dissociation of adsorbed BH into adsorbed B and H on Ru(10-11) by optB88-vdW//rev-vdW-DF2 (remark: the same calculation in rev-vdW-DF2 missed its lab check) -> intrinsic activation energy of the surface step, from the adsorbed reactant 0.19 eV
scission of SiHI* into SiI* and H* on the (011) face of PtSi terminated by Si (axes b < a < c) by rev-vdW-DF2 (remark: this method missed its lab check) -> intrinsic activation energy of the surface step, from the adsorbed reactant 0.37 eV
the reaction Ti(NH3)CpCl3* → Ti(NH2)CpCl3* + H* on N/Ti-terminated TiN(100) by RPBE//rev-vdW-DF2 -> intrinsic activation energy of the surface step, from the adsorbed reactant 0.73 eV
reaction SiH3SiH2* → SiH3* + SiH2* on Si/Ti-terminated C54-TiSi2(131) (axes a < b < c) by RPBE//rev-vdW-DF2 (remark: an adsorbate has partly split) -> intrinsic activation energy of the surface step, from the adsorbed reactant 0.08 eV